Simulation summary

According to PET-OMAD-S+D3(BJ) (machine-learned potential), the point defect Pt_Ga in tetragonal Ga2Te5 (space group I4/m) (1 out of 8) has a substitution energy of 1.85 eV. At the r2SCAN level, the (001) surface of PdAu6In2 (space group C2/m) (8.0 Å film) shows an electronic density of states near the Fermi level (within about 0.2 eV) of 0.348 states/eV per atom. At the HSE06 level, the orthorhombic MoSiZr (001) surface (space group Pnma) (film thickness 12.3 Å) shows a calculated bandgap of 0.00 eV. At the PBEsol level, orthorhombic ordered Sr2Al0.5Ga2.5 (space group Amm2) (remark: doubtful: the cell and its end members may not have kept one structure) shows an energy of mixing ΔE_mix (reference states: Sr2Ga3 and Sr2Al3, both in space group Cmcm) of -4.673 meV atom⁻¹.